r²SCAN on r²SCAN+rVV10 geometries run on pristine p(2×2)-reconstructed Si(100) with buckled dimers, Cl atom (in Cl3Mo; bonded to Mo, and to Si of the surface; one of 2 alike) of reacted MoCl5 (split into Cl3Mo (on Si) and 2 × Cl (on Si)), θ = 0.85 nm⁻² (remark: other products may be lower) finished: Cl Bader charge (ground state) = -0.66 e, q_Bader(Cl) with the core hole (hole charge included) = -0.04 e, adsorbate's uptake of Bader electrons in response to core ionisation (overstates the charge transfer) = 0.29, full span of initial-state Cl 2p3/2 XPS shifts within the set of like atoms (highest − lowest) = 0.19 eV